crystal & space group & functional & remark & formation enthalpy [eV atom⁻¹] \\
\hline
MnPSe3 & C2/m & PET-OMat-S (machine-learned potential) & doubtful: it includes the strain energy of another functional's geometry & -0.26 \\